DFT results

RuAl6 in Cmcm, r2SCAN structure, axes b < a < c
functional: LAK
mean Fermi velocity: 5.87 ×10⁵ m/s